the (1 1 1) Ag2TeS3 surface [Cc] was studied in r²SCAN+rVV10, where its surface energy equals 0.46 J/m2.
The (213) surface of PbZrO4 [I41/a] was studied in r²SCAN+rVV10, where its surface energy equals 1.35 J/m2.